Computed values

rVV10 gives orthorhombic SnPbS2 (#38) ((001) in-plane biaxial strain of -1%) a hole effective mass (harmonic mean over directions) of 0.221 m_e, an E_strained − E_unstrained of 1.992 meV atom⁻¹ and a ⟨σ∥⟩ (tension positive) of -1.244 GPa.
DFT (r2SCAN) gives triclinic Cd2Cu2Ba2Te5 (#1) (under 0.5 GPa) a hole effective mass (harmonic mean over directions) of 0.416 m_e.
GFN1-xTB (tight binding) predicts that WSSe (P-6m2) (+1% biaxial strain in the (0001) plane, other dimensions held) (remark: doubtful: it relaxed to a cell whose proportions differ from the given one's by over 8%) has a hole effective mass (harmonic mean over directions) of 1.152 m_e, an E_strained − E_unstrained of 2.442 meV atom⁻¹ and a ⟨σ∥⟩ (tension positive) of 2.148 GPa.
rev-vdW-DF2 predicts that tetragonal GeSn2Zn3O6 (#99) (under 2 GPa) (remark: doubtful) has a hole effective mass (harmonic mean over directions) of 0.879 m_e.